DFT results

According to r2SCAN meta-GGA, RuTlV<sub>6</sub> (space group Pm-3) has a formation energy of 0.01 eV per atom.